First-principles data

Compound & System & Method & Remark & Standard deviation among sites neighboring voids of the formation energy of the defect with charge 0 [eV] \\
\hline
an interstitial N2 molecule in amorphous InGaZnO4 (cooled at 270 K/ps) & Fermi level at the conduction band minimum, against N2 gas & r2SCAN & a learned potential made the glass; not checked against measurements; without dispersion & 0.31 \\